Simulation summary

Boltzmann equation in PET-MAD, on a structure that the potential relaxed and DFT didn't predicts that KLi2Ba4Ru2H15 in P-3m1 (temperature: 300) has a share of the lattice thermal conductivity that is tunnelling between modes at 300 K by the Boltzmann equation in a learned potential of 4.46 %, a share of the heat-carrying phonons' scattering that is by four-phonon collisions at 300 K by the Boltzmann equation in a learned potential of 4.5 %, a free path beyond which half of the heat is carried at 300 K by the Boltzmann equation in a learned potential of 29.9 nm, a lattice thermal conductivity along a at 300 K by the Boltzmann equation in a learned potential of 4.97 W/(m K), a lattice thermal conductivity along b at 300 K by the Boltzmann equation in a learned potential of 4.97 W/(m K) and a lattice thermal conductivity along c at 300 K by the Boltzmann equation in a learned potential of 3.20 W/(m K).
Boltzmann equation in PET-MAD, on a structure that the potential relaxed and DFT didn't gives the lithium copper vanadium selenide LiCu2VSe4 in #111 (temperature: 300) a share of the lattice thermal conductivity that is tunnelling between modes at 300 K by the Boltzmann equation in a learned potential of 1.02 %, a share of the heat-carrying phonons' scattering that is by four-phonon collisions at 300 K by the Boltzmann equation in a learned potential of 16.2 %, a free path beyond which half of the heat is carried at 300 K by the Boltzmann equation in a learned potential of 75.1 nm, a lattice thermal conductivity along a at 300 K by the Boltzmann equation in a learned potential of 7.25 W/(m K), a lattice thermal conductivity along b at 300 K by the Boltzmann equation in a learned potential of 7.25 W/(m K) and a lattice thermal conductivity along c at 300 K by the Boltzmann equation in a learned potential of 2.33 W/(m K).
Boltzmann equation in PET-MAD, on a structure that the potential relaxed and DFT didn't gives the cesium potassium hafnium oxide CsKHfO3 in #62 (temperature: 300) a share of the lattice thermal conductivity that is tunnelling between modes at 300 K by the Boltzmann equation in a learned potential of 12.00 %, a share of the heat-carrying phonons' scattering that is by four-phonon collisions at 300 K by the Boltzmann equation in a learned potential of 12.0 %, a free path beyond which half of the heat is carried at 300 K by the Boltzmann equation in a learned potential of 7.7 nm, a lattice thermal conductivity along a at 300 K by the Boltzmann equation in a learned potential of 1.04 W/(m K), a lattice thermal conductivity along b at 300 K by the Boltzmann equation in a learned potential of 1.14 W/(m K) and a lattice thermal conductivity along c at 300 K by the Boltzmann equation in a learned potential of 2.87 W/(m K).
Boltzmann equation in PET-OMat, on a structure that the potential relaxed and DFT didn't gives CuWO4 (copper tungstate) in #2 (temperature: 300) a share of the lattice thermal conductivity that is tunnelling between modes at 300 K by the Boltzmann equation in a learned potential of 3.14 %, a share of the heat-carrying phonons' scattering that is by four-phonon collisions at 300 K by the Boltzmann equation in a learned potential of 7.3 %, a free path beyond which half of the heat is carried at 300 K by the Boltzmann equation in a learned potential of 37.8 nm, a lattice thermal conductivity along a at 300 K by the Boltzmann equation in a learned potential of 5.53 W/(m K), a lattice thermal conductivity along b at 300 K by the Boltzmann equation in a learned potential of 4.41 W/(m K) and a lattice thermal conductivity along c at 300 K by the Boltzmann equation in a learned potential of 8.98 W/(m K).
Boltzmann equation in PET-MAD, on a structure that the potential relaxed and DFT didn't gives Li2VSiO5 (lithium vanadyl silicate) in #129 (temperature: 300) a share of the lattice thermal conductivity that is tunnelling between modes at 300 K by the Boltzmann equation in a learned potential of 17.86 %, a share of the heat-carrying phonons' scattering that is by four-phonon collisions at 300 K by the Boltzmann equation in a learned potential of 23.8 %, a free path beyond which half of the heat is carried at 300 K by the Boltzmann equation in a learned potential of 9.1 nm, a lattice thermal conductivity along a at 300 K by the Boltzmann equation in a learned potential of 3.94 W/(m K), a lattice thermal conductivity along b at 300 K by the Boltzmann equation in a learned potential of 3.94 W/(m K) and a lattice thermal conductivity along c at 300 K by the Boltzmann equation in a learned potential of 2.53 W/(m K).
Boltzmann equation in PET-MAD, on a structure that the potential relaxed and DFT didn't predicts that the indium gallium nitride In4Ga3N7 in #144 (temperature: 300) has a share of the lattice thermal conductivity that is tunnelling between modes at 300 K by the Boltzmann equation in a learned potential of 1.67 %, a share of the heat-carrying phonons' scattering that is by four-phonon collisions at 300 K by the Boltzmann equation in a learned potential of 3.8 %, a free path beyond which half of the heat is carried at 300 K by the Boltzmann equation in a learned potential of 264.3 nm, a lattice thermal conductivity along a at 300 K by the Boltzmann equation in a learned potential of 26.95 W/(m K), a lattice thermal conductivity along b at 300 K by the Boltzmann equation in a learned potential of 26.95 W/(m K) and a lattice thermal conductivity along c at 300 K by the Boltzmann equation in a learned potential of 36.80 W/(m K).
Boltzmann equation in PET-MAD, on a structure that the potential relaxed and DFT didn't gives the cadmium indium lead phosphide CdIn2PbP4 in #121 (temperature: 300) a share of the lattice thermal conductivity that is tunnelling between modes at 300 K by the Boltzmann equation in a learned potential of 0.24 %, a share of the heat-carrying phonons' scattering that is by four-phonon collisions at 300 K by the Boltzmann equation in a learned potential of 21.3 %, a free path beyond which half of the heat is carried at 300 K by the Boltzmann equation in a learned potential of 330.2 nm, a lattice thermal conductivity along a at 300 K by the Boltzmann equation in a learned potential of 22.38 W/(m K), a lattice thermal conductivity along b at 300 K by the Boltzmann equation in a learned potential of 22.38 W/(m K) and a lattice thermal conductivity along c at 300 K by the Boltzmann equation in a learned potential of 21.67 W/(m K).
Boltzmann equation in PET-OMat, on a structure that the potential relaxed and DFT didn't gives the potassium thallium neodymium telluride KTlNd2Te4 in #10 (temperature: 300) a share of the lattice thermal conductivity that is tunnelling between modes at 300 K by the Boltzmann equation in a learned potential of 15.52 %, a share of the heat-carrying phonons' scattering that is by four-phonon collisions at 300 K by the Boltzmann equation in a learned potential of 17.7 %, a free path beyond which half of the heat is carried at 300 K by the Boltzmann equation in a learned potential of 5.7 nm, a lattice thermal conductivity along a at 300 K by the Boltzmann equation in a learned potential of 0.90 W/(m K), a lattice thermal conductivity along b at 300 K by the Boltzmann equation in a learned potential of 0.88 W/(m K) and a lattice thermal conductivity along c at 300 K by the Boltzmann equation in a learned potential of 0.60 W/(m K).
Boltzmann equation in PET-MAD, on a structure that the potential relaxed and DFT didn't gives Ba2LaPN4 in #12 (temperature: 300) a share of the lattice thermal conductivity that is tunnelling between modes at 300 K by the Boltzmann equation in a learned potential of 7.66 %, a share of the heat-carrying phonons' scattering that is by four-phonon collisions at 300 K by the Boltzmann equation in a learned potential of 6.7 %, a free path beyond which half of the heat is carried at 300 K by the Boltzmann equation in a learned potential of 18.9 nm, a lattice thermal conductivity along a at 300 K by the Boltzmann equation in a learned potential of 3.06 W/(m K), a lattice thermal conductivity along b at 300 K by the Boltzmann equation in a learned potential of 2.19 W/(m K) and a lattice thermal conductivity along c at 300 K by the Boltzmann equation in a learned potential of 2.44 W/(m K).
Boltzmann equation in PET-MAD, on a structure that the potential relaxed and DFT didn't predicts that the indium aluminum antimonide InAlSb2 in #156 (temperature: 300) has a share of the lattice thermal conductivity that is tunnelling between modes at 300 K by the Boltzmann equation in a learned potential of 0.97 %, a share of the heat-carrying phonons' scattering that is by four-phonon collisions at 300 K by the Boltzmann equation in a learned potential of 16.4 %, a free path beyond which half of the heat is carried at 300 K by the Boltzmann equation in a learned potential of 144.2 nm, a lattice thermal conductivity along a at 300 K by the Boltzmann equation in a learned potential of 15.75 W/(m K), a lattice thermal conductivity along b at 300 K by the Boltzmann equation in a learned potential of 15.75 W/(m K) and a lattice thermal conductivity along c at 300 K by the Boltzmann equation in a learned potential of 8.73 W/(m K).
Boltzmann equation in PET-MAD, on a structure that the potential relaxed and DFT didn't gives the mercury cadmium selenide HgCd3Se4 in #215 (temperature: 300) a share of the lattice thermal conductivity that is tunnelling between modes at 300 K by the Boltzmann equation in a learned potential of 9.15 %, a share of the heat-carrying phonons' scattering that is by four-phonon collisions at 300 K by the Boltzmann equation in a learned potential of 43.0 %, a free path beyond which half of the heat is carried at 300 K by the Boltzmann equation in a learned potential of 8.9 nm, a lattice thermal conductivity along a at 300 K by the Boltzmann equation in a learned potential of 1.06 W/(m K), a lattice thermal conductivity along b at 300 K by the Boltzmann equation in a learned potential of 1.06 W/(m K) and a lattice thermal conductivity along c at 300 K by the Boltzmann equation in a learned potential of 1.06 W/(m K).
Boltzmann equation in PET-OMat, on a structure that the potential relaxed and DFT didn't gives VF2 in P2/m (temperature: 300) a share of the lattice thermal conductivity that is tunnelling between modes at 300 K by the Boltzmann equation in a learned potential of 4.00 %, a share of the heat-carrying phonons' scattering that is by four-phonon collisions at 300 K by the Boltzmann equation in a learned potential of 9.0 %, a free path beyond which half of the heat is carried at 300 K by the Boltzmann equation in a learned potential of 24.4 nm, a lattice thermal conductivity along a at 300 K by the Boltzmann equation in a learned potential of 6.70 W/(m K), a lattice thermal conductivity along b at 300 K by the Boltzmann equation in a learned potential of 21.82 W/(m K) and a lattice thermal conductivity along c at 300 K by the Boltzmann equation in a learned potential of 6.96 W/(m K).